## monoclinic Mn7Co3O16 (#6)
r²SCAN+U results
mass density: 5.08 g/cm^3
E_compound − E_competing phases: 20 meV/atom

## monoclinic RhMgLi4O6 (#5)
DFT (r2SCAN) results
mass density: 3.93 g/cm^3
E_compound − E_competing phases: 5 meV/atom
atomization energy per atom: 4.36 eV per atom

## orthorhombic Lu2O3 (#62)
r²SCAN+rVV10 results
mass density: 11.21 g/cm^3
E_compound − E_competing phases: 85 meV/atom
atomization energy per atom: 7.38 eV per atom
measured: Lu2O3 (Ia-3): density 9.4 g/cm³ (powder)

## tetragonal NbFeSr2O6 (#127)
r²SCAN+U results
mass density: 5.57 g/cm^3
E_compound − E_competing phases: 12 meV/atom

## triclinic RhAgF6 (#2)
DFT (r2SCAN) results
mass density: 5.01 g/cm^3
E_compound − E_competing phases: -50 meV/atom
atomization energy per atom: 3.29 eV per atom

## BeFeF5 (C2/c)
r²SCAN+U results
mass density: 3.17 g/cm^3
E_compound − E_competing phases: 18 meV/atom

## tetragonal NiW4Ta4Se (#129)
r²SCAN+rVV10 results
mass density: 15.95 g/cm^3
E_compound − E_competing phases: 54 meV/atom
atomization energy per atom: 7.68 eV per atom
density of states at the Fermi energy: 0.38 per eV per atom

## Hf6FeAl2 (P-62m)
DFT (r2SCAN) results
mass density: 11.18 g/cm^3
E_compound − E_competing phases: 13 meV/atom
atomization energy per atom: 5.82 eV per atom
density of states at the Fermi energy: 0.89 per eV per atom

## orthorhombic AgNa2P (#63)
DFT (r2SCAN) results
mass density: 3.57 g/cm^3
E_compound − E_competing phases: -58 meV/atom
atomization energy per atom: 2.53 eV per atom

## rhombohedral GaScO3 (#148)
vdW-DF-cx results
mass density: 5.06 g/cm^3
E_compound − E_competing phases: 45 meV/atom

## tetragonal Ni2CeB2N (#139)
DFT (r2SCAN) results
mass density: 7.49 g/cm^3
E_compound − E_competing phases: 43 meV/atom
atomization energy per atom: 5.90 eV per atom
density of states at the Fermi energy: 0.67 per eV per atom

## spinel Cr2MnS4
DFT (r2SCAN) results
mass density: 3.70 g/cm^3
E_compound − E_competing phases: -26 meV/atom
atomization energy per atom: 4.25 eV per atom

## rhombohedral Al8Ag9Ba2 (#166)
DFT (r2SCAN) results
mass density: 6.51 g/cm^3
E_compound − E_competing phases: 32 meV/atom
atomization energy per atom: 3.27 eV per atom
density of states at the Fermi energy: 0.36 per eV per atom

## monoclinic Ir2Ti2Ca3O12 (#6)
r²SCAN+rVV10 results
mass density: 6.01 g/cm^3
atomization energy per atom: 5.93 eV per atom

## monoclinic Pb2KRbS3 (#9)
r²SCAN+rVV10 results
mass density: 4.89 g/cm^3
E_compound − E_competing phases: -2 meV/atom
atomization energy per atom: 3.41 eV per atom

## orthorhombic ZrAsTe (#71)
r²SCAN+rVV10 results
mass density: 6.85 g/cm^3
E_compound − E_competing phases: -13 meV/atom
atomization energy per atom: 4.89 eV per atom
density of states at the Fermi energy: 0.11 per eV per atom

## tetragonal Ga2TlKRb (#139)
DFT (r2SCAN) results
mass density: 4.98 g/cm^3
E_compound − E_competing phases: 17 meV/atom
atomization energy per atom: 2.07 eV per atom

## hexagonal V3Ti3Si2B (#189)
DFT (r2SCAN) results
mass density: 4.98 g/cm^3
atomization energy per atom: 5.50 eV per atom
density of states at the Fermi energy: 0.622 per eV per atom

## CrSbO4 (Cmmm)
DFT (PBE) results
mass density: 5.91 g/cm^3
E_compound − E_competing phases: 12 meV/atom
atomization energy per atom: 4.82 eV per atom

## LiC2 (P6/mmm)
DFT (PBE) results
mass density: 2.53 g/cm^3
E_compound − E_competing phases: 188 meV/atom
atomization energy per atom: 5.59 eV per atom
density of states at the Fermi energy: 0.08 per eV per atom

## Ca3Cu2O4I2 (I4/mmm)
r²SCAN+rVV10 results
mass density: 4.88 g/cm^3
E_compound − E_competing phases: -10 meV/atom
atomization energy per atom: 4.67 eV per atom

## tetragonal NbN (#87)
DFT (r2SCAN) results
mass density: 6.78 g/cm^3
atomization energy per atom: 6.59 eV per atom
density of states at the Fermi energy: 0.442 per eV per atom
measured: NbN (fcc, Fm-3m): density 8.47 g/cm³; NbN (phase not stated): cohesive energy 7.51 eV per atom

## rock-salt CaTe (#225)
r²SCAN+rVV10 results
mass density: 4.35 g/cm^3
E_compound − E_competing phases: -998 meV/atom
atomization energy per atom: 4.29 eV per atom
measured: density 4.33 g/cm³ (B1), cohesive energy 662 kJ/mol (heats of formation)

## trigonal SnTl6I10 (#162)
r²SCAN+rVV10 results
mass density: 6.84 g/cm^3
E_compound − E_competing phases: 4 meV/atom
atomization energy per atom: 2.52 eV per atom